Computed values

## Ge interstitial in a-SiBCN with 8% H, charge +2, Fermi level at mid-gap, mean over cells' lowest sites
DD-PBE0 on r2SCAN geometries results
remark: not checked against measurements; the glass is a bond-switching model; the guest binds to a flaw of the glass in some cells; the glass settled further in some cells
solution energy (against a free Ge atom): -3.05 eV

## Cu₂O (cuprous oxide) (space group Pn-3m, cubic), interstitial H atom, net spin 0 μB at charge +1 and 1 μB at charge 0, in a metastable form at charge 0
DD-r2SCAN results
transition level above valence band (+1/0): 1.22 eV
transition level below conduction band (+1/0): 0.93 eV

## θ-Al2O3 (space group C2/m), Hf on Al's site next to interstitial H, charge 0, Cs symmetry, local vibrational mode: the 3rd highest of 3
r2SCAN results
harmonic wavenumber: 1353 cm-1
harmonic wavenumber (100-site cell, one k-point): 1359 cm-1
harmonic wavenumber (D in place of the defect's H): 978 cm-1

## amorphous In-Ga-Zn-O (In:Ga:Zn = 2:1:2), In atom (bonded to 5 O at 2.06 to 2.35 Å), defect-free, quenched sample 5
HSE06 on r2SCAN geometries results
remark: such values missed their lab check, which had only other elements; a learned potential made the glass
quadrupole coupling C_Q of ¹¹⁵In: -237 MHz

## excess sulfur atom in a-WN, in one cell, at the highest saddle of the easiest endless path, with nearby atoms N 1.62, W 2.19, W 2.19, W 2.73 Å away
r2SCAN results
remark: a learned potential made the glass; no mode is imaginary here, as the unstable one also moves the host
vibrational frequency of S in the fixed host (lowest of three modes): 161 cm⁻¹
vibrational frequency of S in the fixed host (middle of three modes): 413 cm⁻¹
vibrational frequency of S in the fixed host (highest of three modes): 634 cm⁻¹

## α-cristobalite SiO2(101) with 4.9 single silanols per nm², band of the Si-O stretch of OH bonded to Si (mixed with the motion of the slab's own bonds; the lower in wavenumber of 2 such; one mode per cell) at the reacting site before the step O-HfCl3* + N2H4 → O-HfCl2(NHNH2)* + HCl (earlier: HfCl4 binds at O-H and loses Cl as HCl), 1.6 nm² cell
r2SCAN+rVV10 results
mean length of the stretching bonds: 1.634 Å
Cartesian force constant between the bond's two atoms (along the bond): 25.3 eV/Å²
share of the named motion in the band: 72 %

## Ni3Si (space group Pm-3m), Sn migration by the vacancy mechanism, starting from Sn on Ni's site and a vacancy of Ni, whose lowest pair has Sn moved to Si's site
optB86b-vdW on r2SCAN geometries results
remark: not checked against measurements; the host rearranges differently round the pair and the lone vacancy
solute-vacancy binding energy (positive if they attract): 0.63 eV

## monoclinic gallium oxide, Pd on the Ga site, charge -1, spin 1, on the Ga site with 6 O at a mean 2.00 Å, about Cs symmetry, nucleus: Ga with 6 O at 1.95 to 2.10 Å, 3.1 Å from the atom with the most spin, mean of 2 alike
PBEsol on HSE06 geometries results
quadrupole coupling eQVzz/h of ⁶⁹Ga: 13.2 MHz
net spin on the atom (in its Voronoi cell): -0.001 electrons

## IrCl₃* → IrCl₂* + Cl* on Ir(111) already carrying 7.8 × 10¹⁴ CO/cm², 1.03 nm² cell
harmonic transition-state theory on RPBE//rev-vdW-DF2 results
remark: the layer rearranges into a higher form than its reference, and a lower one may exist; may be too fast, as any rise to the separated fragments isn't counted
log10 of the forward rate constant in s⁻¹ (200 °C): 6.3
log10 of the forward rate constant in s⁻¹ (300 °C): 7.4
log10 of the forward rate constant in s⁻¹ (400 °C): 8.1
log10 of the reaction probability per collision from the gas (300 °C, if the layer doesn't block it): -5.2

## a single Re adatom on monolayer MoS2, unreacted with the surface
PBEsol results
remark: the same calculation in r2SCAN+rVV10 missed its lab check; the intact adatom is only metastable
binding energy against the free atom (positive if bound): 2.49 eV

## bulk solid PbF₂ (space group Fm-3m), etch reaction PbF2(s) + 2 C2H6(g) → Pb(C2H5)2(g) + 2 HF(g)
r2SCAN+rVV10 results
overall reaction energy per atom removed: 5.78 eV

## 4H-silicon carbide, interstitial H atom neighboring vanadium on the Si site, 4H polytype, charge 0, spin 1, on the quasi-cubic site of Si, about Cs symmetry, nucleus: V with 1 H at 1.74 Å and 5 C at 1.97 to 2.54 Å, part of the defect and with the most spin
DD-PBE0 on HSE06 geometries results
net spin on the atom (in its Voronoi cell): 1.720 electrons